DFT results

Within r2SCAN+rVV10, the reaction Hf(NMe2)4 → HfC8H24N4(H)* (in which the surface's O-H bond parts, with what it took from the surface in brackets; Hf(NMe2)4 = tetrakis(dimethylamido)hafnium) at a full inhibitor layer of (3-aminopropyl)triethoxysilane (bound by APTES + H* → SiC7H18NO2* + C2H6O; 1.7 per nm²) on amorphous HfO2 with 6.7 OH per nm² (1.19 nm² cell) (remark: one patch of a glass that a learned potential made) is found to have a reacting N-H distance at the transition state of 1.36 Å and a reacting O-H distance at the transition state of 1.18 Å.